We ran PBEsol on r²SCAN+rVV10 geometries on a short-circuited Pt(001)/PbTiO₃(001)/Pt(001) capacitor with a tetragonal P4mm film (17 cation planes, PbO-terminated, fcc Pt strained to the film, abrupt single-domain model, with Ba in place of all the outermost cations at the top interface) (remark: not checked against measurements; carriers spilled into the film in r2SCAN+rVV10, so barriers and fields reflect a pinned band edge, not the interface; such voltages were far off in lab checks, mostly with the wrong sign) and found that its built-in voltage (Φ_Bn,top − Φ_Bn,bottom)/q at D = 0 is -0.38 V.
When a shorted capacitor of wurtzite AlN (0001) between Pt(111) electrodes (8 cation planes thick, fcc Pt strained to fit the film, abrupt single-domain model, with 1 N added for each outermost cation at its top interface) is calculated with TASK on r²SCAN+rVV10 geometries (remark: not checked against measurements; an electrode reconstructed; such voltages were far off in lab checks, mostly with the wrong sign), the built-in voltage (Φ_Bn,top − Φ_Bn,bottom)/q at D = 0 is -0.35 V.
When an MFM capacitor at V = 0 (film: Pca21 ZrO₂ (001), both electrodes: TiN (111) with Ti termination) (8 cation planes thick, rock-salt TiN strained to fit the film, abrupt single-domain model, polarization counted from cubic fluorite, with 1/2 O removed and 1/2 F added for each outermost cation at its top interface) is calculated with RPBE on r²SCAN+rVV10 geometries (remark: not checked against measurements; a band edge is near the Fermi level in r2SCAN+rVV10, so carriers may spill into the film; electrons in the film probably pin an interface's barrier; such voltages were far off in lab checks, mostly with the wrong sign), the built-in voltage (Φ_Bn,top − Φ_Bn,bottom)/q at D = 0 is 0.17 V.
When a ferroelectric Pca2_1 ZrO₂(111) film sandwiched between Ru(0001) electrodes under short-circuit conditions (6 cation planes thick, hcp Ru strained to fit the film, abrupt single-domain model, polarization counted from cubic fluorite, with 1/2 O removed and 1/2 N added for each outermost cation at its top interface) is calculated with r²SCAN+rVV10 (remark: not checked against measurements; such voltages were far off in lab checks, mostly with the wrong sign), the built-in voltage (Φ_Bn,top − Φ_Bn,bottom)/q at D = 0 is -0.22 V.
When a shorted capacitor of polar (Pca21) ZrO2 (001) between Mo(110) electrodes (8 cation planes thick, bcc Mo strained to fit the film, abrupt single-domain model, polarization counted from cubic fluorite, with 1/2 O added for each outermost cation at its top interface) is calculated with r²SCAN+rVV10 (remark: not checked against measurements; such voltages were far off in lab checks, mostly with the wrong sign), the built-in voltage (Φ_Bn,top − Φ_Bn,bottom)/q at D = 0 is -0.11 V.
When an MFM capacitor at V = 0 (film: Pca21 Hf₀.₅Zr₀.₅O₂ (001), both electrodes: TiN (111) with N termination) (8 cation planes thick, ordered alloy, rock-salt TiN strained to fit the film, abrupt single-domain model, polarization counted from cubic fluorite, with 1/2 H added for each outermost cation at its top interface) is calculated with RPBE on r²SCAN+rVV10 geometries (remark: not checked against measurements; an electrode reconstructed; such voltages were far off in lab checks, mostly with the wrong sign), the built-in voltage (Φ_Bn,top − Φ_Bn,bottom)/q at D = 0 is -0.33 V.
When a shorted capacitor of polar (Pca21) Hf0.5Zr0.5O2 (001) between W(110) electrodes (8 cation planes thick, ordered alloy, bcc W strained to fit the film, abrupt single-domain model, polarization counted from cubic fluorite, with Pt in place of the metal of the electrode's first plane at its top interface) is calculated with RPBE on r²SCAN+rVV10 geometries (remark: not checked against measurements; an electrode reconstructed; such voltages were far off in lab checks, mostly with the wrong sign), the built-in voltage (Φ_Bn,top − Φ_Bn,bottom)/q at D = 0 is 0.66 V.
We ran LDA on r²SCAN+rVV10 geometries on a shorted capacitor of wurtzite Al0.67Sc0.33N (0001) between Mo(110) electrodes (8 cation planes thick, ordered alloy with zigzag chains of the rarer cation, bcc Mo strained to fit the film, single domain, with Y in place of all the outermost cations at its top interface) (remark: not checked against measurements; an interface reacted; carriers spilled into the film in r2SCAN+rVV10, so barriers and fields reflect a pinned band edge, not the interface; such voltages were far off in lab checks, mostly with the wrong sign) and found that its built-in voltage (Φ_Bn,top − Φ_Bn,bottom)/q at D = 0 is -0.54 V.